AuPd2Zn3 in P4/mmm
functional: r2SCAN
DOS near EF (about ±0.4 eV): 0.287 states/eV per atom

Pd3V4 in P6/mmm
functional: HSE06
DOS near EF (about ±0.4 eV): 0.722 states/eV per atom
Γ-point frequency of the computational cell's topmost phonon branch: 386.0 cm⁻¹

Ge3La2Pt2Si in Amm2
functional: r2SCAN
DOS near EF (about ±0.4 eV): 0.359 states/eV per atom
mixing energy relative to LaPtSi2 and LaPtGe2 in the Cmcm structure: 25.07 meV per atom

Sc3Se2 in Pnma
functional: r²SCAN+SOC
DOS near EF (about ±0.4 eV): 0.577 states/eV per atom